First-principles data

Task: estimate the DFT (LDA) result for cubic Nb6GePt (Pm-3, #200) (remark: doubtful: the average over energy may be far from the value at the Fermi level itself, and can even change the other way).
Answer: density of states within about 0.2 eV of the Fermi energy 1.533 states/eV per atom

Q: What does r²SCAN-L give for ScGe (Cmcm) (+1.6% biaxial strain in the (001) plane)?
A: The density of states within about 0.2 eV of the Fermi energy is 0.503 states/eV per atom, the ⟨v_F⟩ is 4.410 10⁵ m/s, the strain energy E_s is 2.476 meV per atom and the average in-plane normal stress (+ tensile, − compressive) is 2.786 GPa.

Q: What does AM05 give for tetragonal LaAu4In2 (I4/mmm, #139)?
A: The density of states within about 0.2 eV of the Fermi energy is 0.328 states/eV per atom.

Q: What does HISS+SOC give for TaTi4Al5 (P4/mmm)?
A: The density of states within about 0.2 eV of the Fermi energy is 0.492 states/eV per atom.